DFT results

r2SCAN run on Fe2Pd9Bi (P4/mmm), Co(Pd) defect (site 4 of 4), 1 in 18 finished: substitution energy = 0.6 eV
LDA run on rock-salt cadmium sulfide, Sr(Cd) defect, 1 in 16 (remark: doubtful: it includes the strain energy of another functional's geometry) finished: substitution energy = -3.2 eV
r2SCAN run on Ta4CuGa (P4/mcc), Nb(Ta) defect, 1 in 16 finished: substitution energy = 0.0 eV
r2SCAN+SOC run on PtSTe (Pm), P(Te) defect (site 1 of 4), 1 in 8 (remark: doubtful: it includes the strain energy of another functional's geometry) finished: substitution energy = 0.2 eV